Simulation summary

r2SCAN gives the orthorhombic ZnCd2O3 (100) surface (space group No. 44) an ionization energy of 5.8 eV.

r2SCAN gives Heusler CrRu2Ge a net magnetic moment μ of 0.0 μB/atom.

DD-RSH-CAM with spin-orbit coupling gives double perovskite Ca3TeO6 a calculated bandgap energy of 7.3 eV.

r2SCAN gives the hexagonal Ti3TlN2 (10-10) surface (space group No. 194) an adsorption energy of intact H2O (r²SCAN) of -0.82 eV.

r2SCAN gives the orthorhombic Zr4SiN2 (131) surface (space group No. 63) a surface energy of 1.8 J/m^2.

r2SCAN predicts that orthorhombic InNiMg (space group No. 70) has a crystal density of 6.39 g/cc, a formation energy ΔEcp relative to the most competing phases of -22 meV/atom, a cohesive energy of the solid of 3.14 eV/atom and a D(EF) of 0.25 per eV per atom.

r2SCAN predicts that the (2-10) surface of YBi17In6O36 (space group P1) has a surface energy of 0.4 J/m^2.

RPBE gives the (100) surface of rock-salt LaSb (space group Fm-3m) (slab: large) a RPBE-calculated chlorine adsorption energy ΔE_Cl* of -0.74 eV, a RPBE-calculated fluorine adsorption energy ΔE_F* of -0.87 eV and a difference in energy of adsorption (Cl minus F) at the GGA-RPBE level of 0.12 eV.

r2SCAN predicts that orthorhombic HfSc4N5 (space group No. 71) has a G of 179 GPa and a Young's modulus of 424 GPa.

r2SCAN predicts that rhombohedral ZrSc8N6 (space group No. 148) has a B0 of 133 GPa.

r2SCAN gives Sc8CS4 (space group R-3m) a net magnetic moment μ of 0.0 μB/atom.

r2SCAN gives monoclinic Al4Sc2Ba6O15 (space group No. 9) an optical permittivity ε_opt of 3.73, a lowest optical phonon frequency at Γ of 40 cm^-1 and a highest phonon frequency at Γ with the non-analytical term correction of 829 cm^-1.

r2SCAN gives a neutral Sr monovacancy in CaFe2O4-type Y2SrO4 (Sr-rich chemical potentials) a formation enthalpy of 8.4 eV.

r2SCAN predicts that the cubic Pd3HoS4 (211) surface (space group No. 223) has a WF of 5.0 eV.

r2SCAN+rVV10 gives InMoO4 (space group Cmmm) (remark: the magnetic order is undecided) a net magnetic moment μ of 0.2 μB/atom.

r2SCAN+rVV10 predicts that LiHC2O2 (space group P-1) has a crystal density of 1.87 g/cc, a formation energy ΔEcp relative to the most competing phases of 162 meV/atom and a cohesive energy of the solid of 5.31 eV/atom.

r2SCAN predicts that hexagonal Al27Ni18Er9N (space group No. 187) (spin polarization neglected) has a formation enthalpy of -0.7 eV/atom.

r2SCAN+rVV10 predicts that trigonal GaInAg2O4 (space group No. 164) has a B0 of 144 GPa.

r2SCAN+rVV10 predicts that monoclinic Y2Ge2O7 (space group No. 14) has a formation enthalpy of -2.8 eV/atom.

r2SCAN gives hexagonal Ti5Ge3 (space group No. 193) a ΔE for the lowest-energy site swap of two unlike atoms of 4.16 eV.

r2SCAN+rVV10 gives alpha-AlLiO2 a net magnetic moment μ of 0.0 μB/atom.

r2SCAN gives monoclinic Li2TeS3 (space group No. 14) a formation enthalpy of -0.8 eV/atom.

r2SCAN predicts that a neutral vanadium monovacancy in orthorhombic IrVHf (space group No. 74) has a change in total supercell magnetisation on introducing a vacancy of 0.00 μB.

HSE06 predicts that pyrochlore Y2Hf2O7 (space group Fd-3m) has a calculated direct gap Eg^dir of 4.77 eV.

r2SCAN predicts that the orthorhombic NbLa2O5 (101) surface (space group No. 62) has a WF of 3.0 eV.

r2SCAN gives rhombohedral RhNi3La2 (space group No. 166) a net magnetic moment μ of 0.0 μB/atom.

r2SCAN+rVV10 predicts that a neutral Te vacancy in OsSbTe (space group P21/c) (Te-rich) has a formation enthalpy of 4.8 eV.

r2SCAN gives hexagonal Ni4MnLa (space group No. 187) a crystal density of 8.06 g/cc, a formation energy ΔEcp relative to the most competing phases of 47 meV/atom, a cohesive energy of the solid of 4.52 eV/atom and a D(EF) of 0.75 per eV per atom.

r2SCAN+rVV10 gives Y12Si5S28 (space group P1) a B0 of 74 GPa.

r2SCAN+rVV10 predicts that tetragonal AlAgSiSe4 (space group No. 82) has a formation enthalpy of -0.6 eV/atom.

r2SCAN predicts that the (11-22) surface of HfCu2 (space group P6/mmm) has a WF of 4.0 eV.

r2SCANh predicts that LiAg7Cd16Al8S32 (space group I-42m) has a calculated bandgap energy of 2.5 eV.